DFT results

Q: What does r²SCAN+rVV10 give for a (0001)-oriented FeGa2S4 surface in P-3m1, No. 164 (outermost layer S, subsurface Ga, from the bulk band edges)?
A: The electron affinity is 3.89 eV.

Task: estimate the HSE06 result for a (100)-oriented Hg(OH)F surface in P2_12_12_1, No. 19 (outermost layer a half-occupied layer of Hg, subsurface H, from the bulk band edges).
Answer: electron affinity 4.59 eV

Task: estimate the HSE06 result for a (20-1)-oriented Ag2Al2Te3Se surface in C2, No. 5 (outermost layer Ag, subsurface Se, from the bulk band edges).
Answer: electron affinity 3.63 eV

Q: What does r²SCAN give for a (110)-oriented Bi4O7 surface in P-1, No. 2 (outermost layer Bi, subsurface O, from the bulk band edges)?
A: The electron affinity is 3.41 eV.